{"formula": "Ta3Nb2Fe2", "sg": "I4/mmm", "xc": "r2SCAN with spin–orbit coupling", "orbital moment of Nb for c-axis magnetisation [Bohr magnetons]": -0.010, "m_L(Nb) with spins along the a direction [Bohr magnetons]": -0.005}
{"formula": "YNi6Pt6 intermetallic", "sg": "Immm", "xc": "r2SCAN with spin–orbit coupling", "orbital moment μ_L of Y for b-axis magnetisation [Bohr magnetons]": -0.009, "m_L(Y) with spins along the a direction [Bohr magnetons]": -0.004}
{"formula": "Ni4Ir2Pt3", "sg": "C2/m", "xc": "r2SCAN with spin–orbit coupling", "orbital moment μ_L of Ir for spins parallel to [−0.08 0 1] [Bohr magnetons]": 0.042, "orbital moment μ_L of Ir for spins parallel to [1 0 0.36] [Bohr magnetons]": 0.095}
{"formula": "Y2FeIr3 intermetallic", "sg": "R-3m", "xc": "r2SCAN with spin–orbit coupling", "orbital moment μ_L of Y for spins parallel to [0.50 1 −0.20] [Bohr magnetons]": 0.000, "m_L(Y) with spins along the a direction [Bohr magnetons]": -0.002}
{"formula": "vanadium chromium boride VCrB4", "sg": "P6/mmm", "xc": "r2SCAN with spin–orbit coupling", "orbital moment of Cr for c-axis magnetisation [Bohr magnetons]": -0.016, "m_L(Cr) with spins along the a direction [Bohr magnetons]": -0.017}
{"formula": "CsMnIO6", "sg": "P312", "xc": "r2SCAN with spin–orbit coupling", "orbital moment μ_L of Mn for spins parallel to [0.04 0 1] [Bohr magnetons]": -0.015, "orbital moment μ_L of Mn for spins parallel to [1 0 −0.02] [Bohr magnetons]": -0.014}
{"formula": "MnNiPt6 intermetallic", "sg": "P4/mmm", "xc": "r2SCAN with spin–orbit coupling", "orbital moment of Mn for c-axis magnetisation [Bohr magnetons]": 0.035, "orbital moment μ_L of Mn for b-axis magnetisation [Bohr magnetons]": 0.039, "orbital moment μ_L of Ni for b-axis magnetisation [Bohr magnetons]": 0.039}
{"formula": "cesium bismuth manganese selenide CsBiMnSe3", "sg": "Cmcm", "xc": "r2SCAN with spin–orbit coupling", "orbital moment μ_L of Mn for spins parallel to [0.10 1 0] [Bohr magnetons]": 0.019, "orbital moment μ_L of Mn for spins parallel to [1 −0.01 0] [Bohr magnetons]": 0.017}
{"formula": "FeCoPt intermetallic", "sg": "Imm2", "xc": "r2SCAN with spin–orbit coupling", "m_L(Fe) with spins along the a direction [Bohr magnetons]": 0.046, "m_L(Co) with spins along the a direction [Bohr magnetons]": 0.044, "orbital moment of Fe for c-axis magnetisation [Bohr magnetons]": 0.053, "orbital moment of Pt for c-axis magnetisation [Bohr magnetons]": 0.090}
{"formula": "CrMn2Ir", "sg": "P4/mmm", "xc": "r2SCAN with spin–orbit coupling", "orbital moment of Mn for c-axis magnetisation [Bohr magnetons]": 0.031, "orbital moment of Ir for c-axis magnetisation [Bohr magnetons]": 0.046, "orbital magnetic moment of manganese with spins along [110] [Bohr magnetons]": 0.033, "orbital magnetic moment of iridium with spins along [110] [Bohr magnetons]": 0.043}
{"formula": "MnSeS", "sg": "C2/m", "xc": "r2SCAN with spin–orbit coupling", "orbital moment μ_L of Se for spins parallel to [0.38 0 1] [Bohr magnetons]": 0.013, "orbital moment μ_L of Se for spins parallel to [−0.71 0 1] [Bohr magnetons]": 0.013}
{"formula": "Cs3MnCl5", "sg": "I4/mcm", "xc": "r2SCAN with spin–orbit coupling", "orbital moment of Mn for c-axis magnetisation [Bohr magnetons]": 0.005, "m_L(Mn) with spins along the a direction [Bohr magnetons]": 0.005}